DFT results

Crystal & Space group & Case & experiment & Method & Remark & Calculated VBM–CBM gap [eV] \\
\hline
stannite-type CZGeSe & - & with the lattice vectors of Cu$_2$ZnSnSe$_4$ & unstrained Cu2ZnGeSe4 (phase not stated): band gap = 1.63 eV (direct) & HSE03 & - & 0.45 \\
tetragonal europium digermanide & No. 139 & - & - & hybrid DFT (HSE06) & - & 0.00 \\
rhombohedral CaIn$_2$PbBr$_6$ (calcium indium lead bromide) & No. 146 & - & - & sX-LDA & - & 3.38 \\
cubic Ni$_6$In$_2$N (nickel indium nitride) & No. 225 & - & - & DFT (LDA) & - & 0.00 \\
β-strontium carbodiimide & No. 166 & - & - & HSE06@PBE & - & 4.36 \\
hcp aluminium & - & +3.6% shear deformation between [1$\bar{1}$00] and [0001] & unstrained Al (phase not stated): band gap = 0 eV (a metal, no gap) & DFT (r2SCAN) & - & 0.00 \\
CsRb2As & Fm-3m & on the lattice of CsK2As & - & SCAN & - & 1.64 \\
stannite ZnAg$_2$GeS$_4$ & - & - & band gap = 2.5 eV (tetragonal) & hybrid DFT (HSE06) & - & 1.73 \\
tetragonal In-Ga-Bi compound InGa$_2$Bi$_3$ & No. 119 & - & - & BLYP & - & 0.00 \\
cubic Sr-Pd-In compound SrPd$_4$In & No. 216 & - & - & HISS+SOC & - & 0.00 \\
orthorhombic Al$_2$PAs & No. 26 & - & - & hybrid DFT (HSE06) & - & 2.38 \\
CaMgSn2O6 & R3 & - & - & DFT (r2SCAN) & - & 3.47 \\
Ta3Mo & P2/m & - & - & DFT (r2SCAN) & - & 0.00 \\
Ca3YLu2Ir6 & Cmmm & - & - & r²SCAN+rVV10 & - & 0.00 \\
rhombohedral Al$_2$GaB$_2$Sb$_5$ & No. 160 & - & - & mBJ & - & 0.00 \\
IrRhCu2 & P4mm & - & - & hybrid DFT (HSE06) & - & 0.00 \\
cubic Y-Ga compound YGa$_3$ & No. 221 & - & - & DFT (LDA) & - & 0.00 \\
W3NbC2N2 & Pmm2 & - & - & rVV10 & - & 0.00 \\
TlGa3Al2N6 & P3m1 & - & - & hybrid DFT (HSE06) & - & 1.14 \\
monoclinic Rb$_2$LaBiTe$_4$ (rubidium lanthanum bismuth telluride) & No. 10 & - & - & hybrid DFT (HSE06) & - & 2.09 \\
rhombohedral GeIn$_2$Te$_4$ & No. 160 & - & - & hybrid DFT (HSE06) & - & 0.00 \\
LiK₂AlCl₆ & Fm3̄m & - & - & DFT-PBEsol & - & 4.11 \\
Lu2Sc3In2N7 & R3m & - & - & DFT (r2SCAN) & - & 0.95 \\
MgAgPdZn & F-43m & on the lattice of MgRhPdZn & - & WC & - & 0.00 \\
Rb5LiO6 & Imm2 & - & - & DSH & - & 5.93 \\
orthorhombic Zr-Ru-Cu compound Zr$_4$RuCu & No. 65 & -0.5% (100) biaxial strain & - & hybrid DFT (HSE06) & - & 0.00 \\
tetragonal Hf-Au-Cu compound HfAu$_2$Cu & No. 123 & with the lattice vectors of TaAu$_2$Cu & - & hybrid DFT (HSE06) & - & 0.00 \\
monoclinic GaCl$_2$I & No. 12 & external pressure of 6 GPa & - & rVV10 & doubtful: it relaxed to a cell whose proportions differ from the given one's by over 8% & 2.38 \\
hexagonal HfNb$_2$N$_3$ (hafnium niobium nitride) & No. 187 & - & - & MS2 & - & 0.00 \\
trigonal Ru-Cu-Al compound Ru$_3$CuAl$_2$ & No. 156 & with the lattice vectors of Ag$_3$CuAl$_2$ & - & LDA (VWN) & - & 0.00 \\
NbMo5Pt2 & P-4m2 & - & - & DFT (LDA) & - & 0.00 \\
tetragonal bismuth oxyselenide & No. 139 & - & - & DSH & - & 1.22 \\